| Compound | Case | Method | Result |
|---|---|---|---|
| pair of neutral Ni and Ag atoms in vacuum | in the lowest electronic state located | scalar-relativistic r2SCAN | HOMO energy at 2.2 Å -3.81 eV |
| pair of neutral Ni and Pb atoms in vacuum | in the lowest electronic state located | scalar-relativistic r2SCAN | HOMO energy at 0.35 Å -3.12 eV; HOMO energy at 0.4 Å -4.18 eV; HOMO energy at 0.45 Å -4.30 eV; HOMO energy at 0.5 Å -4.06 eV; HOMO energy at 0.6 Å -4.49 eV; HOMO energy at 0.7 Å -5.39 eV |
| pair of neutral K and Mo atoms in vacuum | in the lowest electronic state located | scalar-relativistic r2SCAN | HOMO energy at 0.6 Å -5.01 eV; HOMO energy at 0.7 Å -4.85 eV; HOMO energy at 0.8 Å -5.09 eV; HOMO energy at 0.9 Å -4.34 eV; HOMO energy at 1 Å -4.55 eV; HOMO energy at 1.1 Å -4.53 eV |
| pair of neutral Sn and Ba atoms in vacuum | in the lowest electronic state located | scalar-relativistic r2SCAN | HOMO energy at 2.4 Å -2.98 eV; HOMO energy at 2.6 Å -2.91 eV; HOMO energy at 2.8 Å -2.67 eV |
| pair of neutral Se and Lu atoms in vacuum | in the lowest electronic state located | scalar-relativistic r2SCAN | HOMO energy at 0.8 Å -3.14 eV; HOMO energy at 0.9 Å -3.87 eV; HOMO energy at 1 Å -3.97 eV; HOMO energy at 1.1 Å -3.34 eV; HOMO energy at 1.2 Å -3.80 eV; HOMO energy at 1.3 Å -3.75 eV |
| pair of neutral Te and Os atoms in vacuum | in the lowest electronic state located | scalar-relativistic r2SCAN | HOMO energy at 1.5 Å -4.93 eV; HOMO energy at 1.6 Å -4.46 eV; HOMO energy at 1.8 Å -4.45 eV; HOMO energy at 2 Å -4.74 eV; HOMO energy at 2.2 Å -5.11 eV |
| pair of neutral Li and Mo atoms in vacuum | in the lowest electronic state located | scalar-relativistic r2SCAN | HOMO energy at 1.4 Å -3.60 eV; HOMO energy at 1.5 Å -3.40 eV; HOMO energy at 1.6 Å -3.06 eV; HOMO energy at 1.8 Å -3.62 eV; HOMO energy at 2 Å -3.54 eV; HOMO energy at 2.2 Å -3.51 eV |
| an isolated pair of neutral S and Hf atoms | lowest electronic state found | scalar-relativistic r2SCAN | HOMO energy at 1.2 Å -3.61 eV; HOMO energy at 1.3 Å -3.87 eV; HOMO energy at 1.4 Å -4.51 eV; HOMO energy at 1.5 Å -4.53 eV; HOMO energy at 1.6 Å -4.53 eV; HOMO energy at 1.8 Å -4.70 eV |